{"compound": "A-type lanthana", "system": "nearest-neighbor N_O–N_O pair, charge +2, at a 6-fold site of O and a 4-fold site of O, Cs symmetry, atom: the other of the defect's two N, with 1 N and 6 La as neighbours", "method": "r2SCAN meta-GGA", "on-site force constant (stiffest axis, with all other atoms held) [eV/Å²]": 58.5, "on-site force constant (middle axis, with all other atoms held) [eV/Å²]": 4.76, "on-site force constant (softest axis, with all other atoms held) [eV/Å²]": 2.62}
{"compound": "α-aluminum oxide", "system": "nearest-neighbor N_O–Si_Al pair, charge -2, C1 symmetry, atom: the defect's N, with 1 Si and 3 Al as neighbours", "method": "r2SCAN meta-GGA", "on-site force constant (stiffest axis, with all other atoms held) [eV/Å²]": 38.7, "on-site force constant (middle axis, with all other atoms held) [eV/Å²]": 27.5, "on-site force constant (softest axis, with all other atoms held) [eV/Å²]": 16.5}